Task: estimate the ωB97M-V//r2SCAN+rVV10 result for the reaction N-H* + HfCl4 → N-HfCl3* + HCl at a full inhibitor layer of butylamine (bound by BuNH2 → C4H11N*; 1.7 per nm²), less one molecule per cell, on amorphous Si$_{3}$N$_{4}$, surface groups: 4.3 NH$_{2}$/nm² + 4.3 NH/nm² (1.16 nm² cell) (remark: not checked against measurements; from a constrained structure, not a true saddle; its edge-sharing tetrahedra may be unusually reactive; one patch of a glass that a learned potential made; the products lie above the transition state; the slab has a lower form).
Answer: E$_{TS}$ relative to the separated reactants -1.78 eV and inhibitor-induced shift in transition-state energy (inhibited minus uninhibited surface, each at its best site) -0.46 eV

Task: estimate the r2SCAN+rVV10 result for the reaction O-H* + Hf(OiPr)4 → O-Hf(OiPr)3* + iPrOH (Hf(OiPr)4 = tetraisopropoxohafnium) at a full inhibitor layer of acetic acid (bound by AcOH + OH* → C2H3O2* + H2O; 3.4 per nm²), less one molecule per cell, on a-SiO$_{2}$ (4.1 OH/nm²) (1.45 nm² cell) (remark: not checked against measurements; an unconfirmed saddle; one patch of a glass that a learned potential made; the slab has a lower form).
Answer: E$_{TS}$ relative to the separated reactants -1.03 eV, activation barrier from the adsorbed state 0.71 eV and inhibitor-induced shift in transition-state energy (inhibited minus uninhibited surface, each at its best site) 0.29 eV

Task: estimate the rev-vdW-DF2//r2SCAN+rVV10 result for the reaction Hf(NEtMe)4 → Hf(NEtMe)3* + NEtMe* (Hf(NEtMe)4 = tetrakis(ethylmethylamido)hafnium) at a full inhibitor layer of bis(dimethylamino)dimethylsilane (bound by SiMe2(NMe2)2 → SiC4H12N* + C2H6N*; 1.3 per nm²) on W (110), bare (1.48 nm² cell) (remark: not checked against measurements; an unconfirmed saddle; the inhibitors move aside, over an unknown barrier; the top may be a constrained point on the way into the layer).
Answer: E$_{TS}$ relative to the separated reactants 2.14 eV, activation barrier from the adsorbed state 2.87 eV and inhibitor-induced shift in transition-state energy (inhibited minus uninhibited surface, each at its best site) 4.84 eV

Task: estimate the r2SCAN+rVV10 result for the reaction Mo(C6H6)2 → C12H11Mo* + H* (by C-H scission, on the surface's metal atoms) on clean TiN(100) surface (1.16 nm² cell) (remark: this method missed its lab check on barriers; a structure isn't fully relaxed).
Answer: E$_{TS}$ relative to the separated reactants 0.32 eV

Task: estimate the RPBE//r2SCAN+rVV10 result for the reaction Ru(EtCp)2 → Ru(EtCp)* + EtCp* (Ru(EtCp)2 = bis(ethylcyclopentadienyl)ruthenium) on O-precovered Ru(0001) (θ = 0.25 ML, hcp hollows, 2×2 structure) (1.01 nm² cell) (remark: r2SCAN+rVV10 missed its lab check on barriers; a structure isn't fully relaxed; the saddle may be that of another motion).
Answer: E$_{TS}$ relative to the separated reactants 3.06 eV

Q: What does optB88-vdW//r2SCAN+rVV10 give for the reaction O-H* + Ru(tmm)(CO)3 → O-Ru(CO)3(tmm·H)* (Ru(tmm)(CO)3 = tricarbonyl(trimethylenemethane)ruthenium) at a full inhibitor layer of acetic acid (bound by AcOH + OH* → C2H3O2* + H2O; 4.5 per nm²), less one molecule per cell, on hydroxylated m-ZrO$_{2}$($\bar{1}$11) surface (4.5 bridging OH/nm²) (1.33 nm² cell) (remark: not checked against measurements)?
A: The E$_{TS}$ relative to the separated reactants is 0.87 eV, the activation barrier from the adsorbed state is 1.91 eV, the inhibitor-induced shift in transition-state energy (inhibited minus uninhibited surface, each at its best site) is 0.74 eV and the reaction energy with the products still adsorbed, referenced to the separated reactants is -0.01 eV.

Task: estimate the r2SCAN+rVV10 result for the reaction Hf(NEtMe)4 → HfC12H32N4(H)* (in which the surface's O-H bond parts, with what it took from the surface in brackets; Hf(NEtMe)4 = tetrakis(ethylmethylamido)hafnium) at a full inhibitor layer of aniline (bound by aniline + OH* → C6H6N* + H2O; 4.2 per nm²), less one molecule per cell, on a-HfO$_{2}$ (6.7 OH/nm²) (1.19 nm² cell) (remark: not checked against measurements; one patch of a glass that a learned potential made).
Answer: E$_{TS}$ relative to the separated reactants -0.80 eV, inhibitor-induced shift in transition-state energy (inhibited minus uninhibited surface, each at its best site) 0.81 eV and reaction energy with the products still adsorbed, referenced to the separated reactants -1.26 eV

Q: What does optB88-vdW//r2SCAN+rVV10 give for the reaction Ru(EtCp)(dmpd) → Ru(dmpd)* + EtCp* (Ru(EtCp)(dmpd) = (2,4-dimethylpentadienyl)(ethylcyclopentadienyl)ruthenium) on Mo (110), bare (1.12 nm² cell) (remark: r2SCAN+rVV10 missed its lab check on barriers; a higher saddle may lie on the way)?
A: The E$_{TS}$ relative to the separated reactants is -1.64 eV and the largest barrier from any local minimum along the path is 2.17 eV.

Q: What does optB88-vdW//r2SCAN+rVV10 give for the reaction O-H* + MoCl5 → O-MoCl4* + HCl at a full inhibitor layer of bis(dimethylamino)dimethylsilane (bound by SiMe2(NMe2)2 + H* → SiC4H12N* + C2H7N; 2.0 per nm²), less one molecule per cell, on a-TiO$_{2}$ (4.1 OH/nm²) (1.46 nm² cell) (remark: not checked against measurements; one patch of a glass that a learned potential made)?
A: The E$_{TS}$ relative to the separated reactants is -0.59 eV, the activation barrier from the adsorbed state is 0.97 eV, the inhibitor-induced shift in transition-state energy (inhibited minus uninhibited surface, each at its best site) is 0.31 eV, the reaction energy with the products still adsorbed, referenced to the separated reactants is -1.46 eV and the net reaction energy with reactants and products at infinite separation is -1.00 eV.

Task: estimate the HSE06-D3(BJ)//r2SCAN+rVV10 result for the reaction [C6H7N]* + MoO2Cl2 → [C6H7N]·MoO2Cl2 at a full inhibitor layer of aniline (bound by aniline → aniline*; 0.9 per nm²) on amorphous Al2O3 with 7.2 F per nm² (1.11 nm² cell) (remark: not checked against measurements; one patch of a glass that a learned potential made; the slab has a lower form).
Answer: E$_{TS}$ relative to the separated reactants 0.42 eV, activation barrier from the adsorbed state 1.51 eV, reaction energy with the products still adsorbed, referenced to the separated reactants 0.41 eV and net reaction energy with reactants and products at infinite separation 1.55 eV

Q: What does r2SCAN on r2SCAN+rVV10 geometries give for the reaction Si-O + HCl → Si-Cl + H-O of one molecule with one Si-O bond in porous low-k organosilicate glass (SiCOH) with two methyl groups per three Si atoms (simulated as Si$_{27}$C$_{18}$O$_{45}$H$_{54}$) (at one 1.62 Å bond picked as typical, with the attacked Si bonded to 3 O and 1 C, and the leaving O to 2 Si at an angle of 141° to the bond) (remark: barely checked against measurements; the glass is a bond-switching model; probably about 0.2 eV too low, to judge by coupled cluster on molecules)?
A: The barrier height ΔE‡ relative to the infinitely separated molecule and glass is 1.31 eV and the E$_{TS}$ − E(lowest state of the molecule beside the bond) is 1.53 eV.